the copper molybdenum sulfide Cu3MoS4 (P-43m) was studied in r2SCAN meta-GGA, where its electric field gradient V_zz at Cu equals -2.19 ×10²¹ V/m², its asymmetry parameter of the electric field gradient at Cu equals 0.00, its magnitude of the Cu quadrupole coupling constant equals 11.6 MHz, its position of the highest-frequency peak in the copper NQR spectrum equals 5.82 MHz, its electric field gradient V_zz at Mo equals 0.00 ×10²¹ V/m² and its electric field gradient V_zz at S equals -0.76 ×10²¹ V/m².

intermetallic Y3Mg3PdAg2 (P-62m) was studied in r2SCAN meta-GGA, where its electric field gradient V_zz at Y equals -1.44 ×10²¹ V/m², its asymmetry parameter of the electric field gradient at Y equals 0.46, its electric field gradient V_zz at Mg equals 0.51 ×10²¹ V/m², its asymmetry parameter of the electric field gradient at Mg equals 0.37, its magnitude of the Mg quadrupole coupling constant equals 2.47 MHz and its position of the highest-frequency peak in the magnesium NQR spectrum equals 0.722 MHz.

Within r2SCAN+rVV10, Ba4SbI3 (P2/c) is found to have an electric field gradient V_zz at Sb of -2.01 ×10²¹ V/m², an asymmetry parameter of the electric field gradient at Sb of 0.49, a magnitude of the Sb quadrupole coupling constant of 26.4 MHz and a position of the highest-frequency peak in the antimony NQR spectrum of 7.59 MHz.

Within r2SCAN+U, the sodium scandium vanadium fluoride NaScVF6 (P42nm) is found to have an electric field gradient V_zz at Na of 0.59 ×10²¹ V/m², an asymmetry parameter of the electric field gradient at Na of 0.95, a magnitude of the Na quadrupole coupling constant of 1.49 MHz, a position of the highest-frequency peak in the sodium NQR spectrum of 0.849 MHz, an electric field gradient V_zz at Sc of 1.83 ×10²¹ V/m² and an asymmetry parameter of the electric field gradient at Sc of 0.79.

Within r2SCAN meta-GGA, intermetallic Mn2Co2Al7 (C2/m) is found to have an electric field gradient V_zz at Mn of -2.73 ×10²¹ V/m², an asymmetry parameter of the electric field gradient at Mn of 0.05, a magnitude of the Mn quadrupole coupling constant of 21.8 MHz, a position of the highest-frequency peak in the manganese NQR spectrum of 6.53 MHz, an electric field gradient V_zz at Co of -2.81 ×10²¹ V/m² and an asymmetry parameter of the electric field gradient at Co of 0.27.

Within r2SCAN meta-GGA, K3Bi(PO4)2 (P21/m) is found to have an electric field gradient V_zz at Bi of 7.93 ×10²¹ V/m², an asymmetry parameter of the electric field gradient at Bi of 0.90, a magnitude of the Bi quadrupole coupling constant of 80.9 MHz and a position of the highest-frequency peak in the bismuth NQR spectrum of 12.6 MHz.

Within r2SCAN+U, the lithium iron plutonium oxide Li2FePuO6 (R3) is found to have an electric field gradient V_zz at Fe of -0.44 ×10²¹ V/m² and an asymmetry parameter of the electric field gradient at Fe of 0.00.

the calcium iron cobalt silicide CaFeCoSi2 (I-4m2) was studied in r2SCAN meta-GGA, where its electric field gradient V_zz at Co equals 0.78 ×10²¹ V/m², its asymmetry parameter of the electric field gradient at Co equals 0.24, its magnitude of the Co quadrupole coupling constant equals 7.88 MHz, its position of the highest-frequency peak in the cobalt NQR spectrum equals 1.68 MHz, its electric field gradient V_zz at Si equals 3.28 ×10²¹ V/m² and its asymmetry parameter of the electric field gradient at Si equals 0.45.

Cs2RbPu3F12 (R-3m) was studied in r2SCAN+U, where its electric field gradient V_zz at Cs equals 0.11 ×10²¹ V/m², its asymmetry parameter of the electric field gradient at Cs equals 0.00, its magnitude of the Cs quadrupole coupling constant equals 0.0092 MHz, its position of the highest-frequency peak in the cesium NQR spectrum equals 0.002 MHz, its electric field gradient V_zz at Rb equals 4.95 ×10²¹ V/m² and its asymmetry parameter of the electric field gradient at Rb equals 0.00.

La3InSn4 (Fmm2) was studied in r2SCAN meta-GGA, where its electric field gradient V_zz at In equals 5.64 ×10²¹ V/m², its asymmetry parameter of the electric field gradient at In equals 0.11, its magnitude of the In quadrupole coupling constant equals 105 MHz and its position of the highest-frequency peak in the indium NQR spectrum equals 17.5 MHz.

the cesium plutonium iodide CsPuI6 (P-1) was studied in r2SCAN+U, where its electric field gradient V_zz at Cs equals -1.76 ×10²¹ V/m², its asymmetry parameter of the electric field gradient at Cs equals 0.79, its magnitude of the Cs quadrupole coupling constant equals 0.146 MHz and its position of the highest-frequency peak in the cesium NQR spectrum equals 0.029 MHz.

Within r2SCAN+rVV10, the potassium sodium mercury iodide KNaHgI4 (P21/m) is found to have an electric field gradient V_zz at K of -0.81 ×10²¹ V/m², an asymmetry parameter of the electric field gradient at K of 0.25, a magnitude of the K quadrupole coupling constant of 1.17 MHz, a position of the highest-frequency peak in the potassium NQR spectrum of 0.593 MHz, an electric field gradient V_zz at Na of -0.52 ×10²¹ V/m² and an asymmetry parameter of the electric field gradient at Na of 0.31.

intermetallic CaScPt (P4/nmm) was studied in r2SCAN meta-GGA, where its electric field gradient V_zz at Ca equals -1.03 ×10²¹ V/m², its asymmetry parameter of the electric field gradient at Ca equals 0.00, its magnitude of the Ca quadrupole coupling constant equals 1.01 MHz, its position of the highest-frequency peak in the calcium NQR spectrum equals 0.217 MHz, its electric field gradient V_zz at Sc equals 1.10 ×10²¹ V/m² and its asymmetry parameter of the electric field gradient at Sc equals 0.00.

Within r2SCAN meta-GGA, the lanthanum zinc antimonide La6Zn5Sb (Cmmm) is found to have an electric field gradient V_zz at Sb of -5.39 ×10²¹ V/m², an asymmetry parameter of the electric field gradient at Sb of 0.49, a magnitude of the Sb quadrupole coupling constant of 70.7 MHz and a position of the highest-frequency peak in the antimony NQR spectrum of 20.3 MHz.

BaSnOTe (Pnma) was studied in r2SCAN+rVV10, where its electric field gradient V_zz at O equals 6.66 ×10²¹ V/m², its asymmetry parameter of the electric field gradient at O equals 0.05, its magnitude of the O quadrupole coupling constant equals 4.12 MHz, its position of the highest-frequency peak in the oxygen NQR spectrum equals 1.24 MHz, its electric field gradient V_zz at Te equals -14.6 ×10²¹ V/m² and its asymmetry parameter of the electric field gradient at Te equals 0.13.

TaNb2Sn (P42/mmc) was studied in r2SCAN meta-GGA, where its electric field gradient V_zz at Ta equals -5.79 ×10²¹ V/m², its asymmetry parameter of the electric field gradient at Ta equals 0.00, its magnitude of the Ta quadrupole coupling constant equals 444 MHz, its position of the highest-frequency peak in the tantalum NQR spectrum equals 95.2 MHz, its electric field gradient V_zz at Nb equals 7.34 ×10²¹ V/m² and its asymmetry parameter of the electric field gradient at Nb equals 0.48.